Computed values

crystal & space group & system & functional & strain energy [meV per atom] & average of the two in-plane principal stresses (tension taken as positive) [GPa] \\
\hline
trigonal ordered Ge0.25Si0.75O2 & P3, #143 & -0.5% (0001) biaxial strain & PET-OMAD-S (machine-learned potential) & 0.152 & -0.302 \\